1. MoO2I(ads) → MoOI(ads) + O(ads) on the Mo(110) surface: harmonic transition-state theory on r²SCAN+rVV10//rev-vdW-DF2 (remark: the same calculation in rev-vdW-DF2 missed its lab check on barriers; the saddle has no imaginary mode on a rigid slab; an earlier saddle may be higher) log10 of the backward rate constant in site⁻¹ s⁻¹ at 300 °C and unit coverages 6.1
2. reaction cyclo[CH(SiI3)CHCHCHCH]* → cyclo[CH(SiI2)CHCHCHCH]* + I* on Si-terminated hexagonal MoSi2(10-11): harmonic transition-state theory on RPBE//rev-vdW-DF2 (remark: the surface itself rearranges) log10 of the backward rate constant in site⁻¹ s⁻¹ at 300 °C and unit coverages 4.4
3. reaction Ru(EtCp)(dmpd)* + O* → Ru(CH3C(CH)CHC(CH2)CH3)(EtCp)* + OH* on Ru(0001), dmpd: 2,4-dimethylpentadienyl: harmonic transition-state theory on r²SCAN+rVV10//rev-vdW-DF2 (remark: the same calculation in rev-vdW-DF2 missed its lab check on barriers) log10 of the backward rate constant in site⁻¹ s⁻¹ at 300 °C and unit coverages -16.7
4. the reaction TiCpCl2* → TiCl2* + (Cp)* on Si-terminated C49-TiSi2(021) (axes a < c < b): harmonic transition-state theory on rev-vdW-DF2 (remark: this method missed its lab check on barriers; a much lower path may exist; DFT didn't follow the whole path) log10 of the backward rate constant in site⁻¹ s⁻¹ at 300 °C and unit coverages 7.6